Simulation summary

Crystal & Symmetry & System & Functional & Remark & Result \\
\hline
Sr3Sc2Cu2O5S2 & I4/mmm & neutral Sr vacancy (12-fold site), simulation box of 28 atoms & DFT-PBEsol & doubtful & net spin moment of the cell 0.349 μB; largest spin moment on one atom 0.036 μB \\
ordered InP0.5Sb0.5(11-20) surface & R3m & 6.7 Å thick film & DFT-PBE & - & mean distance to the nearest neighbour 2.646 Å; distance between the film's outermost nuclei 5.277 Å; shortest distance between two atoms 2.547 Å \\
ordered Ga0.5Al0.5N & P4/mmm & - & optB88-vdW & - & calculated band gap 1.05 eV \\
K2Au3 & Immm & (100) surface, 7.3 Å film & optB86b-vdW & - & calculated band gap 0.00 eV \\